DFT results

PET-MAD-S 1.6 (machine-learned potential) run on Zn₄Be₃Se₃Te₄ (space group R3m) finished: G_Hill = 32.03 GPa, isotropic Young's modulus in the Voigt–Reuss–Hill (VRH) scheme = 80.61 GPa, elastic tensor component C11 = 103.4 GPa, elastic tensor component C12 = 33.54 GPa, elastic tensor component C13 = 27.87 GPa, elastic tensor component C33 = 115.0 GPa
DFT-r2SCAN run on K₅AuP₂ (space group R3̄m) finished: G_Hill = 9.49 GPa, isotropic Young's modulus in the Voigt–Reuss–Hill (VRH) scheme = 25.01 GPa, elastic tensor component C11 = 40.68 GPa, elastic tensor component C12 = 19.25 GPa, elastic tensor component C13 = 6.95 GPa
EAM (force field) run on NiPd3 (space group P4/nmm) finished: G_Hill = 48.90 GPa, isotropic Young's modulus in the Voigt–Reuss–Hill (VRH) scheme = 134.1 GPa, elastic tensor component C11 = 253.9 GPa, elastic tensor component C12 = 116.5 GPa, elastic tensor component C13 = 156.8 GPa, elastic tensor component C33 = 197.5 GPa
rev-vdW-DF2 run on NaCaTlSi (space group F4̄3m) finished: G_Hill = 22.71 GPa, isotropic Young's modulus in the Voigt–Reuss–Hill (VRH) scheme = 56.38 GPa, elastic tensor component C11 = 66.08 GPa, elastic tensor component C12 = 21.40 GPa, elastic tensor component C44 = 22.97 GPa, Voigt-Reuss-Hill Poisson ratio ν_VRH = 0.241
MACE-MPA-0 (machine-learned potential) run on Li₂HgSiS₃Se (space group Cm) finished: G_Hill = 17.32 GPa, isotropic Young's modulus in the Voigt–Reuss–Hill (VRH) scheme = 44.79 GPa, Voigt-Reuss-Hill Poisson ratio ν_VRH = 0.293, vL (polycrystal) = 3.873 km s⁻¹, transverse sound velocity vt of the polycrystalline aggregate = 2.096 km s⁻¹, Debye temperature ΘD from the average sound velocity = 248.6 K
PET-OMat-S (machine-learned potential) run on Ta₄BC (space group P4/mbm) finished: G_Hill = 158.4 GPa, isotropic Young's modulus in the Voigt–Reuss–Hill (VRH) scheme = 395.5 GPa, elastic tensor component C11 = 503.5 GPa, elastic tensor component C12 = 117.8 GPa, elastic tensor component C13 = 165.0 GPa, elastic tensor component C33 = 451.4 GPa
EAM (force field) run on ZrTi₂Mo (space group P4/mmm) (remark: doubtful: it relaxed to a cell whose proportions differ from the given one's by over 8%) finished: G_Hill = 52.45 GPa, isotropic Young's modulus in the Voigt–Reuss–Hill (VRH) scheme = 140.5 GPa, elastic tensor component C11 = 173.0 GPa, elastic tensor component C12 = 133.6 GPa, elastic tensor component C13 = 128.0 GPa, elastic tensor component C33 = 190.4 GPa
SevenNet-0 (machine-learned potential) run on Fe9Co2Pd (space group P4/mmm) finished: G_Hill = 34.42 GPa, isotropic Young's modulus in the Voigt–Reuss–Hill (VRH) scheme = 98.56 GPa, elastic tensor component C11 = 322.0 GPa, elastic tensor component C12 = 157.9 GPa, elastic tensor component C13 = 238.5 GPa, elastic tensor component C33 = 255.1 GPa
PET-OMat-S+D3(BJ) (machine-learned potential) run on Rb₅AgAs₂ (space group R3̄m) finished: G_Hill = 7.19 GPa, isotropic Young's modulus in the Voigt–Reuss–Hill (VRH) scheme = 18.85 GPa, elastic tensor component C11 = 30.15 GPa, elastic tensor component C12 = 14.41 GPa, elastic tensor component C13 = 5.69 GPa, elastic tensor component C33 = 38.13 GPa
PET-OMat-S+D3(BJ) (machine-learned potential) run on CsKLaBiS₄ (space group P2/m) finished: G_Hill = 21.43 GPa, isotropic Young's modulus in the Voigt–Reuss–Hill (VRH) scheme = 54.56 GPa, Voigt-Reuss-Hill Poisson ratio ν_VRH = 0.273, vL (polycrystal) = 3.887 km s⁻¹, transverse sound velocity vt of the polycrystalline aggregate = 2.171 km s⁻¹, Debye temperature ΘD from the average sound velocity = 232.6 K
SevenNet-0 (machine-learned potential) run on YScO₄ (space group Cm) finished: G_Hill = 40.28 GPa, isotropic Young's modulus in the Voigt–Reuss–Hill (VRH) scheme = 108.4 GPa, Voigt-Reuss-Hill Poisson ratio ν_VRH = 0.346, vL (polycrystal) = 6.139 km s⁻¹, transverse sound velocity vt of the polycrystalline aggregate = 2.979 km s⁻¹, Debye temperature ΘD from the average sound velocity = 434.6 K
MACE-MPA-0 (machine-learned potential) run on Mn₂Fe₅Pt (space group Imm2) (remark: not the ground state) finished: G_Hill = 61.07 GPa, isotropic Young's modulus in the Voigt–Reuss–Hill (VRH) scheme = 157.8 GPa, Voigt-Reuss-Hill Poisson ratio ν_VRH = 0.292, vL (polycrystal) = 4.512 km s⁻¹, transverse sound velocity vt of the polycrystalline aggregate = 2.447 km s⁻¹, Debye temperature ΘD from the average sound velocity = 356.2 K
SevenNet-0 (machine-learned potential) run on BaZrHf2O7 (space group C2) finished: G_Hill = 41.65 GPa, isotropic Young's modulus in the Voigt–Reuss–Hill (VRH) scheme = 112.4 GPa, Voigt-Reuss-Hill Poisson ratio ν_VRH = 0.349, vL (polycrystal) = 4.845 km s⁻¹, transverse sound velocity vt of the polycrystalline aggregate = 2.331 km s⁻¹, Debye temperature ΘD from the average sound velocity = 325.8 K
MACE-MPA-0+D3(BJ) (machine-learned potential) run on As₂SeS₂O₂ (space group C2/c) finished: G_Hill = 16.41 GPa, isotropic Young's modulus in the Voigt–Reuss–Hill (VRH) scheme = 41.15 GPa, Voigt-Reuss-Hill Poisson ratio ν_VRH = 0.254
rVV10 run on C₅H₄F₂OS₂ (space group C2/c) finished: G_Hill = 4.90 GPa, isotropic Young's modulus in the Voigt–Reuss–Hill (VRH) scheme = 12.68 GPa, Voigt-Reuss-Hill Poisson ratio ν_VRH = 0.295
DFT-PBEsol run on PbPdPt₂O₆ (space group Cmmm) finished: G_Hill = 54.65 GPa, isotropic Young's modulus in the Voigt–Reuss–Hill (VRH) scheme = 149.9 GPa, Voigt-Reuss-Hill Poisson ratio ν_VRH = 0.372, vL (polycrystal) = 4.993 km s⁻¹, transverse sound velocity vt of the polycrystalline aggregate = 2.256 km s⁻¹, Debye temperature ΘD from the average sound velocity = 327.5 K
DFT-PBEsol run on VPO₅ (space group P4/nmm), P4/nmm starting geometry finished: G_Hill = 33.17 GPa, isotropic Young's modulus in the Voigt–Reuss–Hill (VRH) scheme = 81.88 GPa, elastic tensor component C11 = 256.8 GPa, elastic tensor component C12 = 86.58 GPa, elastic tensor component C13 = 15.96 GPa
PET-MAD-S 1.6 (machine-learned potential) run on Pt₆In₈Si (space group R3̄) finished: G_Hill = 40.46 GPa, isotropic Young's modulus in the Voigt–Reuss–Hill (VRH) scheme = 108.5 GPa, elastic tensor component C11 = 163.7 GPa, elastic tensor component C12 = 90.06 GPa, elastic tensor component C13 = 88.25 GPa, elastic tensor component C33 = 158.3 GPa
DFT-r2SCAN run on Mn₆CO₂ (space group P3̄1m), P = 10 GPa (remark: doubtful) finished: G_Hill = 59.91 GPa, isotropic Young's modulus in the Voigt–Reuss–Hill (VRH) scheme = 160.0 GPa, elastic tensor component C11 = 273.1 GPa, elastic tensor component C12 = 133.3 GPa, elastic tensor component C13 = 110.8 GPa, elastic tensor component C33 = 219.8 GPa
DFT-HSE06 run on Sr3Tl (space group P4/mmm), on the lattice of Sr3Al finished: G_Hill = 11.58 GPa, isotropic Young's modulus in the Voigt–Reuss–Hill (VRH) scheme = 29.24 GPa, elastic tensor component C11 = 34.57 GPa, elastic tensor component C12 = 12.85 GPa, elastic tensor component C13 = 15.84 GPa, elastic tensor component C33 = 27.08 GPa
PET-OMAD-S (machine-learned potential) run on Cd2MgSSe2 (space group P-3m1) finished: G_Hill = 34.39 GPa, isotropic Young's modulus in the Voigt–Reuss–Hill (VRH) scheme = 88.36 GPa, elastic tensor component C11 = 113.0 GPa, elastic tensor component C12 = 43.43 GPa, elastic tensor component C13 = 48.37 GPa, elastic tensor component C33 = 109.5 GPa
DFT-PBEsol run on ZnGeO₃ (space group Amm2) finished: G_Hill = 37.17 GPa, isotropic Young's modulus in the Voigt–Reuss–Hill (VRH) scheme = 99.13 GPa, Voigt-Reuss-Hill Poisson ratio ν_VRH = 0.334, vL (polycrystal) = 5.868 km s⁻¹, transverse sound velocity vt of the polycrystalline aggregate = 2.933 km s⁻¹, Debye temperature ΘD from the average sound velocity = 403.6 K
SevenNet-0 (machine-learned potential) run on CoPt₂Ni₆ (space group C2/m) finished: G_Hill = 61.20 GPa, isotropic Young's modulus in the Voigt–Reuss–Hill (VRH) scheme = 170.0 GPa, Voigt-Reuss-Hill Poisson ratio ν_VRH = 0.389, vL (polycrystal) = 5.216 km s⁻¹, transverse sound velocity vt of the polycrystalline aggregate = 2.224 km s⁻¹, Debye temperature ΘD from the average sound velocity = 327.4 K
DFT-PBEsol run on Mg₆SnSiNF (space group F4̄3m) finished: G_Hill = 39.75 GPa, isotropic Young's modulus in the Voigt–Reuss–Hill (VRH) scheme = 99.54 GPa, elastic tensor component C11 = 118.0 GPa, elastic tensor component C12 = 41.39 GPa, elastic tensor component C44 = 40.74 GPa, Voigt-Reuss-Hill Poisson ratio ν_VRH = 0.252